Computed values

Calculations on a free-standing 2D crystal of ordered CuS0.5Te0.5 (space group P4mm, no. 99) (3-layer-thick film) with LDA (remark: doubtful) yield a work function Φ of 6.23 eV. With LDA, we obtain for rocksalt CdO(001) (7.0 Å thin film) (remark: doubtful) a work function Φ of 5.21 eV. Calculations on ordered PdSn0.5Ge0.5(100) (space group Pmn21, no. 31) (5.4 Å thin film) with r2SCAN+rVV10 yield a work function Φ of 4.42 eV. Calculations on Zr2VN3(10-10) (space group P-3m1, no. 164) (10.9 Å thin film) with PBEsol (remark: doubtful) yield a work function Φ of 3.37 eV. With r²SCAN, we obtain for a (110) surface slab of ScRu (film thickness ~9 Å) a work function Φ of 3.96 eV. With PBEsol, we obtain for a (010) surface slab of Sc2Pt3Si2 (thickness ≈ 9 Å, Hf substituted for the outermost Sc) a work function Φ of 4.27 eV. Calculations on PdAu(11-20) (space group R-3m, no. 166) (10.1 Å thin film) with PBEsol yield a work function Φ of 5.15 eV. Calculations on D019 Ti3Ga(0001) (16.1 Å thin film) with PBEsol yield a work function Φ of 4.18 eV. In the lab, Cu (Fm-3m) shows a work function of 4.5 eV (approximate). Calculations on hcp Cu(0001) (space group P63/mmc, no. 194) (14.9 Å thin film) with PBE+D3(BJ) yield a work function Φ of 4.90 eV. Calculations on RuCoGeSi(100) (space group P21, no. 4) (4.6 Å thin film) with PBEsol yield a work function Φ of 4.58 eV. Calculations on the (11-20) surface of BeZrB (space group P-6m2) (5.1 Å film) with PBEsol yield a work function Φ of 3.94 eV. Calculations on As substituting for Te (site 2 of 5) in a sheet of Mo4S3Te5 (10% As) with PBE (remark: doubtful) yield a work function Φ of 4.98 eV. With PBEsol, we obtain for ordered Hf0.5Zr0.5N(110) (space group P4/mmm, no. 123) (4.6 Å thin film) a work function Φ of 2.81 eV. With PBEsol, we obtain for RhCo2(10-10) (space group P-3m1, no. 164) (4.5 Å thin film) a work function Φ of 4.49 eV. With PW91, we obtain for ZrPtSi(001) (space group Pnma, no. 62) (11.3 Å thin film) a work function Φ of 3.89 eV. With revPBE, we obtain for ordered W0.8Mo0.2(010) (space group Fmmm, no. 69) (6.7 Å thin film) a work function Φ of 4.47 eV.